r2SCAN meta-GGA gives a neutral vacant Mg site (Vac(Mg)) (next to 2 Au, 5 La, 4 Mg and 1 Pd) in AuPdLa2Mg4 in Amm2, no. 38 (32-atom supercell, elemental reference states) a formation energy of 1.48 eV.
r2SCAN meta-GGA gives inverse spinel nickel aluminate in Imma, no. 74 (remark: doubtful: two programs disagree under PBEsol) a calculated widest gap near the Fermi level of 2.523 eV and a calculated gap between filled and empty levels of 2.523 eV. Experimentally, NiAl2O4 (spinel, Fd-3m) has an optical gap of 3.34 eV (ceramic, 298 K, UV-Vis absorption).
HISS gives a (11-20)-oriented GaInO2 surface in R-3m, no. 166 (9.0 Å thick) a calculated band gap of 0.45 eV.
HSE06 hybrid DFT gives the (10-10) surface of Y4Zn3Al in R-3m (5.8 Å film) (remark: doubtful: it includes the strain energy of another functional's geometry) a surface energy of 1.29 J/m2.
DFT-LDA predicts that a neutral F interstitial defect (F(i)) in Si9C in I-4, no. 82 (calculated in a cell of 30 atoms) has a calculated widest gap near the Fermi level of 0.711 eV and a calculated gap between filled and empty levels of 0.000 eV.
AM05 gives La substituting for Ba (La(Ba)) (14-fold site) in Bi3Ba5 in P63/mcm, no. 193 (1 of 20 replaced) (remark: doubtful: it includes the strain energy of another functional's geometry) a substitution energy of 0.64 eV.
HSE06 hybrid DFT predicts that a (100)-oriented AlZn2NO2 surface in Cmc21, no. 36 (14.2 Å thick) has an electron affinity of 2.96 eV.
DFT-LDA gives a sheet of Li2H6PtO6 in P-3 (2 layers) a cleavage energy of 1.42 J/m2.
DFT (PBEsol) predicts that the (11-20) surface of W2MoN3 in P-6m2 (5.7 Å film) has a density of states within about 0.2 eV of the Fermi level of 0.399 states/eV per atom.
BEEF-vdW gives a (010)-oriented Zn2MgO3 surface in Cc, no. 9 (14.5 Å thick) an electron affinity of 4.05 eV.
r2SCAN+D3(BJ) gives an isolated sheet of LaFI2 in P63/mmc, no. 194 (2L) a cleavage energy of 0.21 J/m2.
optB88-vdW predicts that a neutral vacant In site (Vac(In)) in SnInNi3S2 in R-3m, no. 166 (calculated in a cell of 28 atoms) has a density of states within about 0.4 eV of the Fermi level of 0.487 states/eV per atom.
PET-MAD-S 1.6 (machine-learned potential) gives a (110)-oriented In5S7 surface in C2/m, no. 12 (10.8 Å thick) a surface energy of 0.41 J/m2.
DFT (PBEsol) predicts that a neutral vacant O site (Vac(O)) in CoLaPoO6 in P312, no. 149 (calculated in a cell of 27 atoms) has a calculated gap between filled and empty levels of 0.451 eV.
r2SCAN+D3(BJ) predicts that Hf2SSe3 in P3m1, no. 156 has a lattice constant a of 3.717 Å and a lattice constant c of 12.22 Å.
HSE06 hybrid DFT gives a (110)-oriented AuUCsTe3 surface in Cmcm, no. 63 (4.2 Å thick) a calculated band gap of 1.69 eV.
DFT (PBEsol) gives S substituting for P (S(P)) (site 1 of 2) in Fe4ULiP4 in Cmmm, no. 65 (doped with 25% sulfur) a density of states within about 0.4 eV of the Fermi level of 0.945 states/eV per atom.
PET-MAD-S 1.6 (machine-learned potential) predicts that Ag2Pd6Pt in C2/m, no. 12 has a bulk modulus of 155 GPa.
r2SCAN meta-GGA gives O substituting for N in ZrTa2N in P4/nmm (1 in 8) a substitution energy of -1.30 eV.
DFT (PBEsol) predicts that a (11-20)-oriented Cd2NaCsSb2 surface in P-3m1, no. 164 (4.8 Å thick) has an ionization potential of 3.64 eV.
r2SCAN meta-GGA predicts that a (11-20)-oriented InBaTeO6 surface in P312, no. 149 (8.2 Å thick) has a surface energy of 1.02 J/m2.
HSEsol+SOC predicts that Ga7P2As2Sb3 in Cm, no. 8 has a calculated widest gap near the Fermi level of 0.519 eV and a calculated gap between filled and empty levels of 0.519 eV.
HSE06 hybrid DFT gives PtAgBi6 in R-3 a density of states within about 0.2 eV of the Fermi level of 0.394 states/eV per atom.
HSE06 hybrid DFT predicts that Li substituting for Ga (site 4 of 4) in Ga7Al3 in P-1 (1 in 28) (remark: doubtful: it includes the strain energy of another functional's geometry) has a substitution energy of -0.81 eV.
r2SCAN+D3(BJ) predicts that an isolated sheet of Sn2S3Se in Cm, no. 8 (2L) has a hole mass (harmonic mean over directions) of 0.472 m_e.
HSE06 hybrid DFT predicts that a (11-20)-oriented Cd4BeSSe4 surface in R3m, no. 160 (8.2 Å thick) has a calculated smallest direct gap of 2.478 eV.
r2SCAN+rVV10 gives neutral Ge on the Ni site (Ge(Ni)) in Ni4TiHf2Ge4 in Immm, no. 71 (calculated in a cell of 33 atoms) a density of states within about 0.4 eV of the Fermi level of 0.462 states/eV per atom.
r2SCAN meta-GGA gives a (10-10)-oriented CuAgF6 surface in R-3, no. 148 (4.5 Å thick) a mean distance to the nearest neighbour of 1.805 Å, a distance between the film's outermost nuclei of 4.006 Å and a shortest distance between two atoms of 1.713 Å.
DFT-LDA predicts that a (100)-oriented Al2In3Sb5 surface in I-4m2, no. 119 (9.0 Å thick) has an ionization potential of 4.78 eV.
DFT-LDA predicts that a neutral Mg vacancy (13-fold site) in Mg2ZrRh in P4mm (32-atom cell) has a density of states within about 0.4 eV of the Fermi level of 0.735 states/eV per atom.
HSE06 hybrid DFT predicts that a (10-10)-oriented In3NiRh2 surface in P-3m1, no. 164 (3.9 Å thick) has a work function of 4.00 eV.
PET-MAD-S 1.6 (machine-learned potential) predicts that PbCdP2 in I-42d, no. 122 has a shear modulus (Hill average) of 22.56 GPa, a Young's modulus (Hill average) of 59.71 GPa, an elastic constant C11 of 74.02 GPa, an elastic constant C12 of 47.46 GPa, an elastic constant C13 of 47.46 GPa and an elastic constant C33 of 74.83 GPa.